Simulation summary

| formula | functional | remark | ΔE of reaction with adsorbates at infinite separation [eV] |
|---|---|---|---|
| carbon-depositing step CH2C* → CH2* + C* on the (10-15) face of ruthenium | RPBE//rev-vdW-DF2 | not checked against measurements | 0.24 |